DFT results

With DFT (r2SCAN), we obtain for RaWO4 (space group #88) an energy spacing of the two uppermost valence bands of 0.00 eV.